formula  symmetry  system  functional  remark  result
ZnPtSr2(100) slab  No. 11  film thickness 17.3 Å  HSE06 hybrid DFT  -  density of states within about 0.2 eV of the Fermi energy 0.432 states/eV per atom
NiCo2Fe  No. 99  -  DFT (PBEsol)  -  density of states within about 0.2 eV of the Fermi energy 0.850 states/eV per atom; Fermi-surface average of vF 3.420 10⁵ m/s; spin polarization ratio near the Fermi energy -51.41 %; G_VRH 105.9 GPa; Young's modulus (Voigt–Reuss–Hill average) 274.0 GPa; C11 406.9 GPa
ScPdAg  I4mm  (110) surface, 9.7 Å film  r2SCAN meta-GGA  doubtful  density of states within about 0.2 eV of the Fermi energy 0.539 states/eV per atom
Nb2HfCN2(110) slab  No. 107  film thickness 8.9 Å  rev-vdW-DF2  -  density of states within about 0.2 eV of the Fermi energy 0.379 states/eV per atom
Co2Fe(110) slab  No. 12  film thickness 6.8 Å  DFT (PBEsol)  -  density of states within about 0.2 eV of the Fermi energy 0.998 states/eV per atom; spin polarization ratio near the Fermi energy -58.46 %; max. atomic spin moment ms 2.827 μ_B
AlCo3Zr2(10-10) slab  No. 194  film thickness 4.4 Å  HSE06 hybrid DFT  -  density of states within about 0.2 eV of the Fermi energy 0.419 states/eV per atom; spin polarization ratio near the Fermi energy 41.45 %; max. atomic spin moment ms 2.010 μ_B
YV2Al4  I4/mmm  (101) surface, 12.3 Å film  SOGGA  -  density of states within about 0.2 eV of the Fermi energy 0.945 states/eV per atom
Y3N2  R-3m  (11-20) surface, 3.5 Å film  HSE03  -  density of states within about 0.2 eV of the Fermi energy 0.763 states/eV per atom
Ti2MoAl3  -  (100) film, about 8 Å thick (on the ordered crystal's own axes)  DFT (PBEsol)  -  density of states within about 0.2 eV of the Fermi energy 0.614 states/eV per atom
Sr3Au2Sn  P4/mmm  (101) surface, 7.2 Å film  HSE06 hybrid DFT  -  density of states within about 0.2 eV of the Fermi energy 0.340 states/eV per atom
WTa4C5(110) slab  No. 139  film thickness 8.8 Å  MS0  -  density of states within about 0.2 eV of the Fermi energy 0.380 states/eV per atom
Ti2VSe6  C2/m  -  r2SCAN+D3(BJ)  -  density of states within about 0.2 eV of the Fermi energy 0.385 states/eV per atom; spin polarization ratio near the Fermi energy 66.37 %; max. atomic spin moment ms 1.467 μ_B
HfCuSi2  P4/nmm  (100) surface, 3.7 Å film  r2SCAN meta-GGA  -  density of states within about 0.2 eV of the Fermi energy 0.324 states/eV per atom
LaRu2P2  I4/mmm  (101) surface, 7.5 Å film  DFT (PBEsol)  -  density of states within about 0.2 eV of the Fermi energy 0.790 states/eV per atom
Pd2Te  No. 139  -  rev-vdW-DF2  -  density of states within about 0.2 eV of the Fermi energy 0.486 states/eV per atom; Fermi-surface average of vF 7.462 10⁵ m/s
Ti6C2O(001) slab  No. 136  film thickness 9.2 Å  r2SCAN+D3(BJ)-ATM  -  density of states within about 0.2 eV of the Fermi energy 0.777 states/eV per atom
ZnMoZrHf  No. 216  -  DFT (PBEsol)  -  density of states within about 0.2 eV of the Fermi energy 0.879 states/eV per atom; Fermi-surface average of vF 3.765 10⁵ m/s; G_VRH 44.88 GPa; Young's modulus (Voigt–Reuss–Hill average) 122.1 GPa; C11 185.2 GPa; C12 126.0 GPa
AlNb5(010) slab  No. 65  film thickness 6.8 Å  HSE06 hybrid DFT  -  density of states within about 0.2 eV of the Fermi energy 1.105 states/eV per atom
CuPd2Sc(100) slab  No. 139  film thickness 6.0 Å  HSE06 hybrid DFT  doubtful  density of states within about 0.2 eV of the Fermi energy 0.293 states/eV per atom
Hf5N4  No. 166  -  DFT (PBEsol)  -  density of states within about 0.2 eV of the Fermi energy 0.486 states/eV per atom
In3Ti2Hf3(10-10) slab  No. 193  film thickness 14.2 Å  DFT (PBEsol)  -  density of states within about 0.2 eV of the Fermi energy 1.283 states/eV per atom
L12 Pt3Ti(311) slab  No. 221  film thickness 5.9 Å  r2SCAN+SOC  -  density of states within about 0.2 eV of the Fermi energy 0.742 states/eV per atom
WTi2(010) slab  No. 11  film thickness 6.7 Å  N12  -  density of states within about 0.2 eV of the Fermi energy 1.509 states/eV per atom
CuCsF3  No. 140  -  BEEF-vdW  -  density of states within about 0.2 eV of the Fermi energy 0.204 states/eV per atom
MoTi4Zr2N7(001) slab  No. 12  film thickness 13.5 Å  DFT (PBEsol)  -  density of states within about 0.2 eV of the Fermi energy 0.522 states/eV per atom
W2ReS4Se2  Cm  sheet, 2 layers  HSE06+D3(BJ)  -  density of states within about 0.2 eV of the Fermi energy 0.241 states/eV per atom
CrV3(110) slab  No. 123  film thickness 6.2 Å  r2SCAN meta-GGA  -  density of states within about 0.2 eV of the Fermi energy 1.433 states/eV per atom
AuWTa  -  thin (100)-oriented layer, t ≈ 8 Å, outermost Au atoms replaced with Ag  r2SCAN meta-GGA  -  density of states within about 0.2 eV of the Fermi energy 0.679 states/eV per atom
FeMnGe(010) slab  No. 59  film thickness 3.8 Å  DFT (PBEsol)  doubtful  density of states within about 0.2 eV of the Fermi energy 0.926 states/eV per atom; spin polarization ratio near the Fermi energy -49.56 %
MoO2  -  (111) film, about 8 Å thick, with Se for the outermost O  WC  -  density of states within about 0.2 eV of the Fermi energy 0.543 states/eV per atom; spin polarization ratio near the Fermi energy -5.23 %; max. atomic spin moment ms 1.239 μ_B
V3Cr2Ru  P4/mmm  (110) surface, 8.2 Å film  HISS  -  density of states within about 0.2 eV of the Fermi energy 0.514 states/eV per atom
ordered HfS1.25Se0.25Te0.5  No. 6  two-dimensional crystal, layer count 1  DFT-LDA  -  density of states within about 0.2 eV of the Fermi energy 0.158 states/eV per atom